First-principles data

When the (0001) surface of Ta2AlC MAX phase (P63/mmc) is calculated with RPBE, the ΔE_N (RPBE) is -2.40 eV. We ran RPBE on YIn2 intermetallic (I41/amd) (remark: −1.15 eV on another face) and found that its ΔE_N (RPBE) is -0.47 eV. When the (010) facet of SmNiZn2 intermetallic (Cmcm) is calculated with RPBE, the ΔE_N (RPBE) is -0.62 eV. When the (10-10) facet of LuOs3B2 (lutetium osmium boride) (P6/mmm) is calculated with RPBE, the ΔE_N (RPBE) is -1.65 eV. When the (011) facet of CrFeSb4 (chromium iron antimonide) (P2/m) is calculated with RPBE, the ΔE_N (RPBE) is 0.56 eV. We ran RPBE on WC-type RuB and found that its ΔE_N (RPBE) is -0.01 eV. When the (010) facet of Th2Ir5B4 (thorium iridium boride) (Fmmm) is calculated with RPBE, the ΔE_N (RPBE) is -1.37 eV. We ran RPBE on the (001) facet of Zr23S32 (zirconium sulfide) (P1) and found that its ΔE_N (RPBE) is 0.54 eV. We ran RPBE on the (001) facet of LiCa4Ag3 intermetallic (Pmm2) (remark: relaxed again to a volume 8% larger than its try's) and found that its ΔE_N (RPBE) is -1.41 eV. We ran RPBE on the (112) facet of La2ZnSnBi3 intermetallic (P-4m2) and found that its ΔE_N (RPBE) is -0.20 eV. When the (010) facet of UCoNi intermetallic (Imma) is calculated with RPBE, the ΔE_N (RPBE) is -1.52 eV. We ran RPBE on Th2Al3Si4 (thorium aluminum silicide) (Cmce) and found that its ΔE_N (RPBE) is -1.55 eV. We ran RPBE on the (010) facet of CaAg intermetallic (Cmcm) and found that its ΔE_N (RPBE) is 0.20 eV. When the (100) facet of Sr4Bi3 intermetallic (I-43d) is calculated with RPBE, the ΔE_N (RPBE) is 1.47 eV. We ran RPBE on the (110) facet of FeNiAs4 (iron nickel arsenide) (P2/m) and found that its ΔE_N (RPBE) is 1.36 eV. We ran RPBE on the (01-12) facet of Sc3Ti5N8 (scandium titanium nitride) (R-3m) and found that its ΔE_N (RPBE) is 1.22 eV. We ran RPBE on La2Au intermetallic (Pnma) (remark: −2.53 eV and −2.61 eV on other faces) and found that its ΔE_N (RPBE) is -1.63 eV. We ran RPBE on the (110) facet of FeGa4 intermetallic (Im-3m) and found that its ΔE_N (RPBE) is 0.63 eV. When Ca2Pd3Ge (R-3m) is calculated with RPBE, the ΔE_N (RPBE) is 0.96 eV. We ran RPBE on the (100) facet of As2 Te4 Zr5 (C2/m) (slab: large) and found that its ΔE_N (RPBE) is -1.76 eV. When the (010) facet of Ni2Se (nickel selenide) (Cmcm) is calculated with RPBE, the ΔE_N (RPBE) is 1.54 eV. We ran RPBE on the (103) facet of ZrNi2Si2 (zirconium nickel silicide) (I4/mmm) and found that its ΔE_N (RPBE) is -0.82 eV. When the (130) surface of Mo3FeB3 (Cmcm) is calculated with RPBE, the ΔE_N (RPBE) is -1.45 eV. When the (100) facet of Eu3HgO (europium mercury oxide) (Pm-3m) is calculated with RPBE, the ΔE_N (RPBE) is -0.80 eV.